compound, symmetry, system, method, remark, result
β-SiC, -, "B_C center, charge -1, no free-carrier scattering, 1e20 defects/cm³", r2SCAN + T-matrix and Boltzmann transport, this method missed its lab check on dopants that give free carriers; the defect's scattering is probably a little low; the change in the bonds probably reaches beyond the atoms calculated, mean phonon relaxation rate due to defect scattering at 2 THz 0.012 ns⁻¹; mean phonon relaxation rate due to defect scattering at 3 THz 0.059 ns⁻¹; mean phonon relaxation rate due to defect scattering at 4 THz 0.20 ns⁻¹; mean phonon relaxation rate due to defect scattering at 6 THz 1.3 ns⁻¹; mean phonon relaxation rate due to defect scattering at 8 THz 7.5 ns⁻¹; mean phonon relaxation rate due to defect scattering at 12 THz 18 ns⁻¹
NiSi2, Fm-3m, "slip by 1/2[1-10] on (111), between atomic planes 1.58 Å apart, under 2% tensile biaxial strain in the plane", LDA on r2SCAN geometries, not checked against measurements, unstable stacking fault energy γ_usf with in-plane relaxation also allowed 879 mJ/m²